Calculations on gaseous ZrMeCl3 (name: trichloro(methyl)zirconium) with B2GP-PLYP-D3(BJ)//ωB97X-D3(BJ) (remark: not checked against measurements) yield a vertical ionization energy of 10.48 eV, an adiabatic ionization energy of 9.56 eV, a vertical electron affinity of 0.55 eV, an adiabatic electron affinity of 1.14 eV and an anion vertical detachment energy of 1.75 eV.
With B2GP-PLYP-D3(BJ)//ωB97X-D3(BJ), we obtain for gaseous VO2 (name: vanadium dioxide) (remark: not checked against measurements; the double hybrid and the other functionals disagree) a vertical ionization energy of 7.85 eV.
Calculations on gaseous BrCl (name: bromine monochloride) with CCSD(T)//ωB97X-D3(BJ) (remark: not checked against measurements) yield a vertical ionization energy of 10.90 eV, an adiabatic ionization energy of 10.86 eV, a vertical electron affinity of 1.02 eV, an adiabatic electron affinity of 2.46 eV and an anion vertical detachment energy of 3.69 eV.
With CCSD(T)//ωB97X-D3(BJ), we obtain for gaseous Si(OH)4 (name: tetrahydroxysilane) (remark: not checked against measurements) a vertical ionization energy of 12.19 eV and an adiabatic ionization energy of 11.19 eV.
Calculations on gaseous Ni(CO)2(N2) (name: dicarbonyl(dinitrogen)nickel) with PBE0-D3(BJ)//ωB97X-D3(BJ) (remark: not checked against measurements; the double hybrid and the other functionals disagree) yield a vertical ionization energy of 8.05 eV, an adiabatic ionization energy of 7.55 eV, a vertical electron affinity of 0.76 eV, an adiabatic electron affinity of 0.96 eV and an anion vertical detachment energy of 1.02 eV.
Calculations on gaseous AgMe (name: methylsilver) with ωB97M-V//ωB97X-D3(BJ) (remark: not checked against measurements) yield a vertical ionization energy of 8.40 eV, an adiabatic ionization energy of 8.11 eV, a vertical electron affinity of 0.35 eV, an adiabatic electron affinity of 0.44 eV and an anion vertical detachment energy of 0.43 eV.
Calculations on gaseous NiCl2(NMe3) (name: dichloro(trimethylamine)nickel) with B2GP-PLYP-D3(BJ)//ωB97X-D3(BJ) (remark: not checked against measurements) yield a vertical ionization energy of 9.90 eV, an adiabatic ionization energy (the cation is in loosely held pieces) of 8.88 eV, a vertical electron affinity of 2.22 eV, an adiabatic electron affinity of 2.37 eV and an anion vertical detachment energy of 2.52 eV.
Calculations on gaseous MoO2Br (name: bromodioxomolybdenum) with PBE0-D3(BJ)//ωB97X-D3(BJ) (remark: not checked against measurements) yield a vertical ionization energy of 9.52 eV, an adiabatic ionization energy of 9.20 eV and a vertical electron affinity of 2.12 eV.
With r2SCAN-D4//ωB97X-D3(BJ), we obtain for gaseous Ni(PH3) (name: (phosphine)nickel) (remark: not checked against measurements; the double hybrid and the other functionals disagree) a vertical ionization energy of 6.67 eV, a vertical electron affinity of 0.45 eV and an adiabatic electron affinity of 0.17 eV.
Calculations on gaseous SbO (name: antimony monoxide) with PBE0-D3(BJ)//ωB97X-D3(BJ) (remark: not checked against measurements) yield a vertical ionization energy of 8.23 eV, an adiabatic ionization energy of 8.19 eV, a vertical electron affinity of 1.51 eV, an adiabatic electron affinity of 1.61 eV and an anion vertical detachment energy of 1.65 eV.
Calculations on gaseous Y(OH)2 (name: dihydroxoyttrium) with r2SCAN-D4//ωB97X-D3(BJ) (remark: not checked against measurements) yield a vertical ionization energy of 5.68 eV, an adiabatic ionization energy of 5.60 eV, a vertical electron affinity of 0.52 eV, an adiabatic electron affinity of 0.57 eV and an anion vertical detachment energy of 0.57 eV.
With PBE0-D3(BJ)//ωB97X-D3(BJ), we obtain for gaseous Ga(SiMe3)Cl2 (name: dichloro(trimethylsilyl)gallium) (remark: not checked against measurements) a vertical ionization energy of 9.39 eV, an adiabatic ionization energy of 8.65 eV, a vertical electron affinity of 0.30 eV, an adiabatic electron affinity of 1.19 eV and an anion vertical detachment energy of 2.21 eV.
Calculations on gaseous Al(CH2SiMe3)Cl2 (name: dichloro(trimethylsilylmethyl)aluminium) with B2GP-PLYP-D3(BJ)//ωB97X-D3(BJ) yield a vertical ionization energy of 9.97 eV.
With r2SCAN-D4//ωB97X-D3(BJ), we obtain for gaseous BEtCl (name: chloro(ethyl)boron) (remark: not checked against measurements) a vertical ionization energy of 7.97 eV, a vertical electron affinity of -0.12 eV, an adiabatic electron affinity of 0.45 eV and an anion vertical detachment energy of 0.93 eV.
Calculations on gaseous GaMe(SH) (name: methyl(sulfanyl)gallium) with CCSD(T)//ωB97X-D3(BJ) (remark: not checked against measurements) yield a vertical ionization energy of 7.62 eV, an adiabatic ionization energy of 6.63 eV, a vertical electron affinity of 1.24 eV, an adiabatic electron affinity of 1.72 eV and an anion vertical detachment energy of 2.08 eV.
With CCSD(T)//ωB97X-D3(BJ), we obtain for gaseous TaClBr (name: bromochlorotantalum) (remark: not checked against measurements; a ground state's spin is unsure) a vertical ionization energy of 7.99 eV, an adiabatic ionization energy of 7.74 eV, a vertical electron affinity of 1.61 eV, an adiabatic electron affinity of 1.63 eV and an anion vertical detachment energy of 1.67 eV.